[DD-r2SCAN] wurtzite gallium(III) nitride in P6_3mc, gallium interstitial, net spin 1 μB at charge +2 and 0 μB at charge +1 (remark: one vibration describes it poorly; such barriers missed their lab check, and real ones can be far lower): classical capture barrier from the configuration-coordinate curves (electron capture at charge +2) = 0.23 eV, Marcus capture barrier (electron capture at charge +2) = 0.04 eV, classical capture barrier from the configuration-coordinate curves (hole capture at charge +1) = 0.84 eV, Marcus capture barrier (hole capture at charge +1) = 0.42 eV
[HISS] m-hafnia, substitutional tellurium on the oxygen site, on the O site with 4 Hf neighbours at a mean 2.20 Å, net spin 1 μB at charge +3 and 0 μB at charge +2, in a metastable form at charge +2 (remark: it has rearranged away from the named sites; one charge is never the lowest (negative U); the host also self-traps holes; such barriers missed their lab check, and real ones can be far lower): classical capture barrier from the configuration-coordinate curves (hole capture at charge +2) = 0.76 eV, Marcus capture barrier (hole capture at charge +2) = 0.43 eV